{"compound": "Nb-Re-Rh compound NbRe2Rh5", "space_group": "Pmmn, #59", "system": "(104) face", "method": "r²SCAN", "work function φ [eV]": 4.85}
{"compound": "Ta2CoB2 (tantalum cobalt boride)", "space_group": "Immm, #71", "system": "(013) face", "method": "r²SCAN", "work function φ [eV]": 4.60}